r²SCAN run on SnGe (space group C2/m), at 2 GPa finished: unit-cell edge length a = 14.14 Å, lattice parameter b = 4.286 Å, c = 7.435 Å, density ρ = 5.722 g/cm3, average nearest-neighbour interatomic distance = 2.534 Å, d_min(Ge–first shell) = 2.443 Å